MnP-type NiSi, +4.5% shear strain between [010] and [100] / DFT (PBEsol) / computed band-gap energy 0.00 eV [expt.: unstrained NiSi (Pnma): band gap = 0 eV (metallic, no gap)]
TiSi$_3$O$_8$ (space group C222) / GLLB-SC (remark: doubtful) / harmonic mean of the directional hole effective masses 2.550 m_0
CuCsCl$_3$ (space group P6$_3$/mmc), at 1 GPa / DFT (PBEsol) / magnetic moment per atom 0.00 μB/atom
Ga$_6$P$_5$As (space group P$\bar{4}$m2), -0.5% uniaxial strain along [100] / DFT (PBEsol) (remark: doubtful) / CBM effective mass 0.37 m_0
Mg$_2$BaP$_2$ (space group P$\bar{3}$m1), +0.75% biaxial strain in the (0001) plane / DFT (r2SCAN) / CBM effective mass 0.40 m_0
Cu$_3$AgO$_2$ (space group R$\bar{3}$m) / DFT (PBEsol) (remark: without LO-TO splitting) / highest Γ-point phonon frequency 626 cm^-1
PbSn$_2$Si$_5$ (space group Pm) / optB86b-vdW (remark: doubtful: it includes the strain energy of another functional's geometry) / enthalpy of formation 0.22 eV/atom
Cs2CdPbF6 (space group Fm-3m) / PET-MAD-S 1.6 (machine-learned potential) / G$_H$ 21.67 GPa / Hill Young's modulus E$_H$ 57.02 GPa / c$_{11}$ 103.0 GPa / c$_{12}$ 25.85 GPa / c$_{44}$ 14.43 GPa / Poisson's ratio ν$_H$ in the Hill approximation 0.316